Simulation summary

r²SCAN on r²SCAN+rVV10 geometries gives a free-standing (100) film of 6 cation layers cut from rutile (P42/mnm) TiO2 (2×2 cell, with 3 HCl taken up on each face per 54 Å² cell) (remark: not checked against measurements; these methods wrongly put other TiO2 phases below rutile) a relative energy (bulk P42/mnm rutile plus free HCl at 0 K taken as zero) of 59.5 meV per cation.